1. 3R β-CuCNS: HSE06 calculated band gap 3.42 eV [experiment: optical gap = 3.6 eV (β, p-type, absorption edge at 345 nm, diffuse reflectance)]